Simulation summary

We ran r2SCAN+rVV10 on an Y₄Ag₂Sb(321) slab (I4̄2d, No. 122) and found that its surface energy σ is 1.2 J m-2.
When the (20-1) surface of PtRuP8F24 (C2) is calculated with r2SCAN+rVV10 (remark: perhaps lowered by a distortion), the surface energy σ is 0.1 J m-2.
When a Rb₃₂AcTi₇O₃₁F(010) slab (P1, No. 1) is calculated with DFT (r2SCAN), the surface energy σ is 0.4 J m-2.
When a Cd₉In₁₄GeS₃₂(111) slab (C2/m, No. 12) is calculated with DFT (r2SCAN) (remark: may be polar), the surface energy σ is 0.5 J m-2.
When a KXe₃₄F(112̄3) slab (P6̄m2, No. 187) is calculated with r2SCAN+rVV10, the surface energy σ is 0.1 J m-2.
When a MgPt₂Zn(100) slab (I4/mmm, No. 139) is calculated with DFT (r2SCAN), the surface energy σ is 1.7 J m-2.
When a ZrAuZn(101̄2) slab (P6₃/mmc, No. 194) is calculated with DFT (r2SCAN), the surface energy σ is 1.5 J m-2.
When a TiVMoN₃(112̄0) slab (R3, No. 146) is calculated with DFT (r2SCAN), the surface energy σ is 3.1 J m-2.
When the (13-5) surface of K4Sc14S21 (C2/m) is calculated with DFT (r2SCAN), the surface energy σ is 0.5 J m-2.
We ran DFT (r2SCAN) on a PtCu₂Au₅(112) slab (P4/mmm, No. 123) and found that its surface energy σ is 1.1 J m-2.
When a LaNiSnH₂(101̄2) slab (P6₃/mmc, No. 194) (alternate slab termination, spin-restricted) is calculated with DFT (r2SCAN), the surface energy σ is 1.1 J m-2.
When a scheelite-type SrMoO₄(114) slab (I4₁/a, No. 88) is calculated with DFT (r2SCAN), the surface energy σ is 0.7 J m-2.
When a HgVO₃(011̄) slab (P1̄, No. 2) is calculated with r2SCAN+rVV10, the surface energy σ is 0.4 J m-2.
We ran DFT (r2SCAN) on a BeB₂O₄(101) slab (I4̄2d, No. 122) and found that its surface energy σ is 0.9 J m-2.
When a KGd₂Ru₈Si₄As₄(001) slab (P4/mmm, No. 123) is calculated with DFT (r2SCAN), the surface energy σ is 0.2 J m-2.
When the (201) surface of CsHfVO5 (Pna21) is calculated with DFT (r2SCAN), the surface energy σ is 0.8 J m-2.
When the (011) surface of Ti4ZnN2 (Cmcm) is calculated with DFT (r2SCAN), the surface energy σ is 2.2 J m-2.
When a TlV₄Se₄S₄(112̄) slab (Cm, No. 8) is calculated with DFT (r2SCAN) (remark: perhaps lowered by a distortion), the surface energy σ is 0.2 J m-2.
We ran DFT (r2SCAN) on a TbLu₃Fe₄Si₈(101̄) slab (Pm, No. 6) (non-spin-polarized) and found that its surface energy σ is 1.8 J m-2.
We ran r2SCAN+rVV10 on a CuAl₂PN₄(112) slab (I4̄2m, No. 121) (remark: may be polar) and found that its surface energy σ is 2.8 J m-2.
We ran DFT (r2SCAN) on the (131) surface of KLu2CuS4 (Cmcm) and found that its surface energy σ is 0.6 J m-2.
When an Y₂Be₂O₅(100) slab (C2/c, No. 15) is calculated with DFT (r2SCAN), the surface energy σ is 1.3 J m-2.
We ran DFT (r2SCAN) on a TlMgB₅O₁₀(101̄) slab (P2₁/c, No. 14) and found that its surface energy σ is 0.9 J m-2.
We ran r2SCAN+U+rVV10 on a Cu₅O₅N(010) slab (P1̄, No. 2) (remark: perhaps lowered by a distortion) and found that its surface energy σ is 1.3 J m-2.
When an AgCu₃I₄(211) slab (P4̄3m, No. 215) is calculated with DFT (r2SCAN) (remark: perhaps lowered by a distortion), the surface energy σ is 0.1 J m-2.
When a Th₂CBr(0001) slab (R3̄m, No. 166) is calculated with r2SCAN+rVV10, the surface energy σ is 0.6 J m-2.
When the (130) surface of Pt3AgSn4 (Cmce) is calculated with DFT (r2SCAN), the surface energy σ is 1.0 J m-2.
We ran DFT (r2SCAN) on a PdGa₅Al₃O₁₄(010) slab (Cm, No. 8) and found that its surface energy σ is 2.0 J m-2.
We ran r2SCAN+rVV10 on a Mg₂InVN₄(102) slab (I4̄2m, No. 121) and found that its surface energy σ is 2.1 J m-2.
When the (20-21) surface of Mo2Tc2C3 (P63/mmc) is calculated with DFT (PBEsol), the surface energy σ is 3.4 J m-2.
We ran DFT (PBEsol) on a Sc₆Ta₅Re₃N₁₆(311) slab (Amm2, No. 38) and found that its surface energy σ is 2.5 J m-2.
When a LuNiIn₂(170) slab (Cmcm, No. 63) (non-spin-polarized) is calculated with DFT (r2SCAN), the surface energy σ is 1.2 J m-2.